quartz (silica) in P3$_{2}$21, complex formed by substitutional P on the Si site and substitutional B on the Si site, charge +1, C1 symmetry, local vibrational mode: the 2nd highest of 2, in a phonon gap | r²SCAN | fraction of the mode's kinetic energy on one O atom 1.45 Å from the defect B atom: 0.55 | mode kinetic energy fraction on the defect B: 0.10 | mode KE fraction on one nearby Si: 0.09 | fraction of the mode's kinetic energy on one O atom 1.44 Å from the defect B atom: 0.08 | mode kinetic energy fraction on the defect P: 0.04 | fraction of the mode's kinetic energy on one O atom 1.51 Å from the defect P atom: 0.04
diamond cubic silicon in Fd$\bar{3}$m, complex formed by an O interstitial defect and substitutional N, charge 0, C1 symmetry, local vibrational mode: the 2nd highest of 4 | r²SCAN | mode kinetic energy fraction on the defect N: 0.77 | fractional contribution to the mode kinetic energy from a Si neighbour 1.62 Å away from the O of the defect: 0.12 | fractional contribution to the mode kinetic energy from a Si neighbour 1.81 Å away from the N of the defect: 0.08 | displacement angle θ relative to ⟨110⟩ (defect N): 3 °
4H-SiC in P63mc, C on Si's site next to Ti on Si's site, 4H polytype, charge 0, C1 symmetry, local vibrational mode: the 5th highest of 5 found about its light atoms, mostly of atoms other than the defect's C, in a phonon gap | r²SCAN (remark: the defect has a further local mode, which wasn't calculated) | fraction of the mode's kinetic energy on one C atom 1.70 Å from the defect C atom: 0.46 | fraction of the mode's kinetic energy on one C atom 1.69 Å from the defect C atom: 0.16 | mode kinetic energy fraction on the defect C: 0.10
monoclinic HfO2 in P21/c, N on O's site next to Y on Hf's site, charge +4, at a 3-fold site of O, C1 symmetry, local vibrational mode: the 3rd highest of 3 | r²SCAN | fraction of the mode's kinetic energy on one O atom 1.25 Å from the defect N atom: 0.44 | fraction of the mode's kinetic energy on one O atom 1.28 Å from the defect N atom: 0.42 | mode kinetic energy fraction on the defect N: 0.13